With r²SCAN, we obtain for a Zn atom (bonded to 4 O; 3.50 Å from the defect) at interstitial H (charge -1; as a hydroxyl; nearest metals Ga at 2.4 Å, Ga at 2.5 Å, Zn at 2.8 Å, Ga at 2.8 Å and Zn at 3.3 Å) in amorphous ternary oxide containing gallium and zinc in a mole ratio of 1 to 2 (remark: not checked against measurements; a learned potential made the glass; it may ionize in a larger cell; metals trap two of the electrons, and in HSE06 such forms are almost never as stable as charge +1; includes a lasting rearrangement of the glass; without the cell's charged background, about 0.2 eV higher per unit of positive charge; with the core hole its sign may differ) an initial-state zinc 1s core-electron binding energy minus its mean value in the film without defects of -0.23 eV and a Zn 1s binding energy shift in the initial-state approximation, relative to the same atom without the defect of -0.25 eV.